Computed values

* hexagonal TaB$_{2}$, constrained to the MoB$_{2}$ lattice: AM05 electronic DOS in a window of about ±0.2 eV centered on the Fermi energy 0.320 states/eV per atom, average Fermi velocity 9.119 10⁵ m/s
* Ti3Co3NiPtAl2 (Cm), -3.6% uniaxial strain along [010]: BEEF-vdW electronic DOS in a window of about ±0.2 eV centered on the Fermi energy 0.776 states/eV per atom, spin polarization near E$_{F}$ 5.01 %, max. atomic spin moment m$_{s}$ 1.004 μ_B
* Co$_{2}$Pt$_{2}$PdNi (P4mm), +1.5% (001) biaxial strain, out-of-plane dimension fixed: AM05 electronic DOS in a window of about ±0.2 eV centered on the Fermi energy 1.186 states/eV per atom, spin polarization near E$_{F}$ -65.48 %, max. atomic spin moment m$_{s}$ 1.907 μ_B
* Sc$_{5}$IrIn$_{4}$ (P4/mmm), under biaxial strain of +1% in the (001) plane: LAK electronic DOS in a window of about ±0.2 eV centered on the Fermi energy 0.695 states/eV per atom
* Pd$_{3}$Si$_{4}$ (C2/m): MS-B86bl electronic DOS in a window of about ±0.2 eV centered on the Fermi energy 0.313 states/eV per atom
* Fe$_{5}$Ni$_{2}$ (C2/m): DFT (LDA) electronic DOS in a window of about ±0.2 eV centered on the Fermi energy 1.075 states/eV per atom, spin polarization near E$_{F}$ -30.05 %, max. atomic spin moment m$_{s}$ 2.503 μ_B
* Ti$_{2}$Se$_{3}$ (R$\bar{3}$m), -1% axial strain in the [11$\bar{2}$0] direction: GFN1-xTB (tight binding) electronic DOS in a window of about ±0.2 eV centered on the Fermi energy 4.670 states/eV per atom, strain energy E$_{s}$ 0.453 meV atom⁻¹, uniaxial stress (+ tensile, − compressive) -0.884 GPa
* V$_{5}$W$_{2}$Cr (I4/mmm), 12 GPa: DFT-PBEsol electronic DOS in a window of about ±0.2 eV centered on the Fermi energy 1.029 states/eV per atom
* Ni3Sb (P63/mmc): DFT-HSE06 electronic DOS in a window of about ±0.2 eV centered on the Fermi energy 0.506 states/eV per atom
* MoRh (Cmmm), constrained to the NbRh lattice: DFT-PBEsol electronic DOS in a window of about ±0.2 eV centered on the Fermi energy 0.951 states/eV per atom, average Fermi velocity 3.274 10⁵ m/s
* BaHg$_{2}$P$_{2}$ (P$\bar{3}$m1): r2SCAN+rVV10 electronic DOS in a window of about ±0.2 eV centered on the Fermi energy 0.053 states/eV per atom
* MoCo4Al5 (P4/mmm), +1.2% biaxial strain in the (001) plane: r2SCAN+SOC electronic DOS in a window of about ±0.2 eV centered on the Fermi energy 0.577 states/eV per atom, strain energy E$_{s}$ 3.303 meV atom⁻¹, direction-averaged in-plane stress σ$_{ip}$ (positive for tension) 3.736 GPa
* HfCoGa$_{2}$ (Cmcm): r2SCAN+rVV10 electronic DOS in a window of about ±0.2 eV centered on the Fermi energy 0.417 states/eV per atom
* Cr3C2 (Cmcm): AM05 electronic DOS in a window of about ±0.2 eV centered on the Fermi energy 0.713 states/eV per atom
* MgPtNiIn (F$\bar{4}$3m), 2 GPa: revTPSS electronic DOS in a window of about ±0.2 eV centered on the Fermi energy 0.512 states/eV per atom, average Fermi velocity 6.691 10⁵ m/s
* beta-Cr$_{2}$N (P$\bar{3}$1m): OFR2 electronic DOS in a window of about ±0.2 eV centered on the Fermi energy 1.059 states/eV per atom
* MnV5Cr2 (I4/mmm), on the lattice of TiV5Cr2: DFT (LDA) electronic DOS in a window of about ±0.2 eV centered on the Fermi energy 1.174 states/eV per atom, max. atomic spin moment m$_{s}$ 0.000 μ_B
* TaIr$_{3}$Ga$_{2}$ (P4/mmm), 5 GPa: DFT-PBEsol electronic DOS in a window of about ±0.2 eV centered on the Fermi energy 0.270 states/eV per atom, VRH shear modulus G 122.7 GPa, Young's modulus E in the Hill approximation 322.8 GPa, elastic stiffness coefficient c$_{11}$ 486.1 GPa, elastic stiffness coefficient c$_{12}$ 166.7 GPa, elastic stiffness coefficient c$_{13}$ 226.2 GPa
* Ba2Au4CuGe3 (P-4m2): v2-sregTM electronic DOS in a window of about ±0.2 eV centered on the Fermi energy 0.412 states/eV per atom
* cubic UNi$_{2}$Sn: N12 electronic DOS in a window of about ±0.2 eV centered on the Fermi energy 1.592 states/eV per atom, average Fermi velocity 1.483 10⁵ m/s, VRH shear modulus G 47.14 GPa, Young's modulus E in the Hill approximation 127.8 GPa, elastic stiffness coefficient c$_{11}$ 241.8 GPa, elastic stiffness coefficient c$_{12}$ 101.2 GPa
* NbHf2Se2Te4 (P3m1), on the lattice of NbMo2Se2Te4: optPBE-vdW electronic DOS in a window of about ±0.2 eV centered on the Fermi energy 0.885 states/eV per atom
* ZrAuSn (P$\bar{6}$m2): DFT-PBEsol electronic DOS in a window of about ±0.2 eV centered on the Fermi energy 0.538 states/eV per atom, ΔE relative to Pnma 18.67 meV atom⁻¹
* NbWS$_{4}$ (P2/m): optB88-vdW electronic DOS in a window of about ±0.2 eV centered on the Fermi energy 0.530 states/eV per atom
* La2YBiTe2 (Imm2), +1.2% uniaxial strain along [001]: r2SCAN+SOC electronic DOS in a window of about ±0.2 eV centered on the Fermi energy 0.552 states/eV per atom